Crystal	Space group	Case	Functional	Cell parameter a [angstrom]	Mean distance between the dopant and its 12 nearest neighbours [angstrom]	Relative change in volume per atom [%]
Rh7Pd	No. 225	zinc-for-palladium substitution, on 1 of 4 sublattice sites	DFT (r2SCAN)	7.628	2.678	-0.293